DFT results

r2SCAN predicts that tetragonal AlGeTc [P4/nmm] (temperature: 300) has a κph ∥ c (300 K, BTE, r2SCAN) of 12.57 W m-1 K-1 and an increase in κL from natural abundance to isotopically pure at 300 K in r2SCAN of 6.9 %.
r²SCAN+rVV10 gives trigonal BMoSe3 [P-3m1] (temperature: 300) a κph ∥ c (300 K, BTE, r2SCAN) of 1.11 W m-1 K-1.
r²SCAN+rVV10 gives hexagonal BrCd [P6_3/mmc] (temperature: 300) a κph ∥ c (300 K, BTE, r2SCAN) of 0.65 W m-1 K-1.
r²SCAN+rVV10 gives monoclinic O6Sc10Se9 [C2/m] (temperature: 300) a κph ∥ c (300 K, BTE, r2SCAN) of 4.62 W m-1 K-1.
r²SCAN+rVV10 gives hexagonal tungsten sulfide selenide [P-6m2] (temperature: 300) a κph ∥ c (300 K, BTE, r2SCAN) of 1.56 W m-1 K-1 and a ΔκL/κL from natural to isotopically pure composition (r2SCAN+vdW, 300 K) of 22.3 %.
r2SCAN predicts that rhombohedral BIrO3 [R-3c] (temperature: 300) has a κph ∥ c (300 K, BTE, r2SCAN) of 69.03 W m-1 K-1.
r²SCAN+rVV10 predicts that cubic Bi3Sr3Y [P2_13] (temperature: 300) has a κph ∥ c (300 K, BTE, r2SCAN) of 0.94 W m-1 K-1.
r²SCAN+rVV10 gives monoclinic AlBi2Cs3 [P2_1/c] (temperature: 300) a κph ∥ c (300 K, BTE, r2SCAN) of 0.21 W m-1 K-1.